{"compound": "bare Rh(111)", "system": "reaction Ta(NMe2)5 → Ta(NMe2)4* + NMe2* (dissociative adsorption), 0.99 nm² cell", "method": "r2SCAN+rVV10", "remark": "crowded by its periodic images; r2SCAN+rVV10's magnetism here may be an artefact", "d(Ta–N) at the TS (bond cleaved) [Å]": 2.93, "lower bound on the imaginary frequency of the transition state [1/cm]": 30}